Computed values

When one impact of a neutral 50 eV Ar atom on W(110) without adsorbates (55° off-normal incidence, aimed along a line 1.26 Å from one top-layer W atom and 1.01 Å from another, substrate temperature 0 K, at the instant of maximum force on the projectile) is calculated with r2SCAN molecular dynamics (remark: one trajectory, not a mean), the force F exerted on the projectile is 59.9 eV/Å, the distance between the projectile and the nearest W atom is 1.58 Å, the projectile depth below the topmost host atom (negative if above) is -1.30 Å and the instantaneous projectile kinetic energy is 26.65 eV. When one impact of a neutral 50 eV Ar atom on α-cristobalite SiO2(101) with 4.9 single silanols per nm², after adding 2.5 HCl per nm² (incident along the normal, on a line that passes 1.64 Å from O 0.3 Å below the top and 1.97 Å from H at the top, slab at 0 K, at the moment of the greatest force on the projectile) is calculated with r2SCAN molecular dynamics (remark: one trajectory, not a mean), the force F exerted on the projectile is 45.8 eV/Å, the distance between the projectile and the nearest Si atom is 1.55 Å, the projectile depth below the topmost host atom (negative if above) is 1.69 Å and the instantaneous projectile kinetic energy is 14.91 eV. We ran r2SCAN molecular dynamics on one impact of a neutral 50 eV Ar atom on β-Si₃N₄ (0001) face with 6.0 Si–H/nm² plus 6.0 NH/nm² (normal incidence, impact parameter 0.10 Å to H (0.6 Å above the top) and 0.53 Å to N (0.2 Å below the top), slab at 0 K, at the instant of peak force on the projectile) (remark: one trajectory, not a mean) and found that its force F exerted on the projectile is 26.2 eV/Å, its distance between the projectile and the nearest H atom is 1.50 Å, its projectile depth below the topmost host atom (negative if above) is -1.22 Å and its instantaneous projectile kinetic energy is 32.58 eV.